Calculated properties

zirconium(III) chloride (ZrCl3) in P6_3/mcm, Hf substituting for Zr, sublattice concentration 1/6; MACE-MPA-0 (machine-learned potential) (remark: doubtful: it includes the strain energy of another functional's geometry); substitution energy E_sub 0.2 eV
C15 ZrV2, Sc substituting for Zr, sublattice concentration 1/8; DFT (r2SCAN); substitution energy E_sub 0.7 eV
ScInN2 in P4/mmm, Se substituting for N (next to 2 In and 4 Sc), sublattice concentration 1/16; DFT (LDA) (remark: doubtful: it includes the strain energy of another functional's geometry); substitution energy E_sub 3.0 eV
tetragonal lanthanum carbide in I4/mmm, Ba substituting for La, sublattice concentration 1/8; DFT (r2SCAN) (remark: doubtful: it includes the strain energy of another functional's geometry); substitution energy E_sub 1.5 eV
Cr3Si-type Mo3Os, Au substituting for Os, sublattice concentration 1/8; r2SCAN+rVV10 (remark: doubtful: it includes the strain energy of another functional's geometry); substitution energy E_sub 0.9 eV
GaP in R-3m, As substituting for P, under +0.75% of biaxial strain in the (0001) plane, 1 in 14; SCAN (remark: doubtful: it includes the strain energy of another functional's geometry); substitution energy E_sub 0.2 eV
Hf2NbCN2 in P3m1, Mo substituting for Hf (next to 6 N), 1 in 8; PET-OMat-S (machine-learned potential); substitution energy E_sub 3.0 eV
Li6PtPb2 in P-62m, Sb substituting for Pb, 1 in 6; DFT (LDA) (remark: doubtful); substitution energy E_sub -0.8 eV
niobium subcarbide (Nb2C) in P-3m1, P substituting for C, sublattice concentration 1/9; MACE-MPA-0 (machine-learned potential); substitution energy E_sub 0.9 eV
zinc-blende carborundum, Sn substituting for Si, sublattice concentration 1/27; PBEsol+D3 (remark: doubtful: it includes the strain energy of another functional's geometry); substitution energy E_sub 3.1 eV
MoSi5C6 in Cm, N substituting for C (site 6 of 6), 1 in 18; DFT (r2SCAN); substitution energy E_sub -2.0 eV
Bi2VAsO8 in C2, Cd substituting for Bi (site 2 of 2), 1 in 4; DFT-PBEsol (remark: doubtful: it includes the strain energy of another functional's geometry); substitution energy E_sub 2.0 eV
Ga3AlN4 in P-43m, Pb substituting for Al, sublattice concentration 1/4; DFT (r2SCAN); substitution energy E_sub 6.5 eV
W3GeSi5 in Fmm2, vanadium substituting for W (next to 1 Ge and 9 Si), sublattice concentration 1/9; DFT-PBE (remark: doubtful: it includes the strain energy of another functional's geometry); substitution energy E_sub -0.4 eV
TlGaSeTe in P-6m2, Sb substituting for Te, sublattice concentration 1/8; RPBE+D3 (remark: doubtful: it includes the strain energy of another functional's geometry); substitution energy E_sub 1.0 eV
MgZn2O3 in Cm, Al substituting for Zn (site 1 of 4), sublattice concentration 1/12; PBE+D3 (remark: doubtful: it includes the strain energy of another functional's geometry); substitution energy E_sub -2.5 eV
Ge2Si in Pm, B substituting for Si (site 2 of 4), 1 in 8; DFT (r2SCAN); substitution energy E_sub 0.8 eV
InAlN2 in P3m1, Sn substituting for Al, +1.6% biaxial strain in the (0001) plane (indexed on the ordered cell), 1 in 9; PET-OMat-S (machine-learned potential); substitution energy E_sub 3.0 eV
GeSi2N4 in P2_1/m, O substituting for N (site 2 of 4), sublattice concentration 1/16; MACE-MPA-0 (machine-learned potential); substitution energy E_sub -1.9 eV
InGaSeTe in R3m, Bi substituting for Te, 1 in 7; MACE-MPA-0 (machine-learned potential) (remark: doubtful: it includes the strain energy of another functional's geometry); substitution energy E_sub 1.4 eV
Ga5P2As3 in R3m, N substituting for P (site 2 of 2), sublattice concentration 1/8; DFT-PBE (remark: doubtful: it includes the strain energy of another functional's geometry); substitution energy E_sub 1.6 eV
Mg4SSe3 in R3m, Cl substituting for Se (site 1 of 3), sublattice concentration 1/12; MS2 (remark: doubtful: it includes the strain energy of another functional's geometry); substitution energy E_sub 1.6 eV
HfNbCN in R3m, Bi substituting for Nb, sublattice concentration 1/7; PET-OMat-S (machine-learned potential); substitution energy E_sub 5.8 eV
Y2GeSiO7 in Cm, N substituting for O (site 1 of 5), sublattice concentration 1/21; r2SCAN+rVV10 (remark: doubtful: it includes the strain energy of another functional's geometry); substitution energy E_sub 5.1 eV
HfZrS2Se2 in P3m1, As substituting for S (next to 3 Hf), sublattice concentration 1/8; DFT-PBE (remark: doubtful: it includes the strain energy of another functional's geometry); substitution energy E_sub 2.5 eV
MoSSe in P-6m2, Sb substituting for Mo (next to 6 S), sublattice concentration 1/8; r2SCAN+rVV10 (remark: doubtful: it includes the strain energy of another functional's geometry); substitution energy E_sub 4.9 eV
CdHgZn2Se2S2 in Pm, Li substituting for Hg, sublattice concentration 1/4; MACE-MPA-0+D3(BJ) (machine-learned potential); substitution energy E_sub -1.9 eV
caesium bromide (CsBr) in I4/mmm, Te substituting for Br, 1-in-16 doping, with -1.5% equibiaxial strain parallel to (001); PW91 (remark: doubtful: it includes the strain energy of another functional's geometry); substitution energy E_sub 3.2 eV
NbW2CrP2 in P4mm, Hf substituting for Nb, 1 in 4; PET-OMat-S (machine-learned potential); substitution energy E_sub -0.1 eV
Sc4In3N7 in P-1, Se substituting for N (next to 3 In and 3 Sc), sublattice concentration 1/14; DFT (r2SCAN) (remark: doubtful: it includes the strain energy of another functional's geometry); substitution energy E_sub 3.1 eV
NaLiBa2H6 in Fm-3m, Cd substituting for Na, sublattice concentration 1/4; revTPSS (remark: doubtful: it includes the strain energy of another functional's geometry); substitution energy E_sub 2.0 eV
Ni4AuCuSn2 in R-3m, Li substituting for Ni (next to 3 Au, 1 Cu, 6 Ni and 4 Sn), sublattice concentration 1/16; SevenNet-l3i5 (machine-learned potential); substitution energy E_sub -0.6 eV